At the HSE06@PBE level, Sn3S2Se4 in Cm, #8 (remark: doubtful: the step to a band edge, which was taken from another method's bands, may not hold here) shows a theoretical band gap of 1.2 eV.